Compound & Space group & System & Functional & Remark & Result \\
\hline
LaRhPb3 & I4mm & - & r2SCAN-L & - & volume 28 Å³ per atom \\
strontium molybdenum fluoride SrMoF$_6$ & P312, trigonal & ε$_{biax}$ = +1.6% in the (11$\bar{2}$0) plane, all other strains zero & DFT-HSE06 & doubtful: the cells may differ in a second way, such as a distortion that only some of them made, so their differences needn't come from the stated change; without LO-TO splitting & top optical phonon 618 cm⁻¹ \\
Li$_2$TeF$_6$ & P$\bar{3}$1m, trigonal & - & SevenNet-l3i5+D3(BJ) (machine-learned potential) & - & energy of formation -2.6 eV per atom \\
silver copper fluoride AgCuF$_6$ & R$\bar{3}$, rhombohedral & - & DFT (LDA) & - & energy of formation -1.3 eV per atom \\
intermetallic LaNiZnAl & R3m, rhombohedral & - & HSE12+SOC & - & density of states within about 0.2 eV of the Fermi level 0.494 states/eV per atom; mean Fermi velocity 4.133 10⁵ m/s \\
silver copper scandium selenide AgCuSc$_2$Se$_4$ & I$\bar{4}$2m, tetragonal & - & vdW-DF-cx & - & energy of formation -0.9 eV per atom \\
intermetallic Sr$_2$PtCu$_3$ & R$\bar{3}$m, rhombohedral & at the lattice parameters of Sr$_2$PtPd$_3$ & DFT-r2SCAN & - & resistivity from phonons at 300 K (in the basal plane) 91.28 μΩ cm; resistivity from phonons at 300 K (along c) 41.97 μΩ cm; electron-phonon coupling constant λ 0.535; electrons' mean free path at 300 K 4.315 nm \\
ordered CuAlSe$_{0.5}$S$_{1.5}$ & C2, monoclinic & - & DFT-HSE06 & - & calculated band gap 2.9 eV \\